DFT results

According to TPSS, Ni<sub>3</sub>Pt<sub>4</sub>Co (#139) has an average volume per atom of 13.1 Å³/atom.
At the DFT-PBEsol level, La2PtAuGa4Al8 (I4/mmm) shows a formation energy from the elements of -0.62 eV per atom.